Computed values

SevenNet-l3i5 (machine-learned potential) predicts that a sheet of Nb2TaMoS4Se4 has an energy of mixing from NbMoS2Se2 and NbTaS2Se2 as such sheets of -3.492 meV/atom.